Calculated properties

formula  functional  remark  E$_{seg}$ relative to the most stable bulk Rh site (negative = bound) [eV]
grain-boundary diffusion of Br along the Σ11 (113)[1$\bar{1}$0] symmetric tilt boundary of fcc Rh  RPBE  the same calculation in r2SCAN missed its lab check  -0.66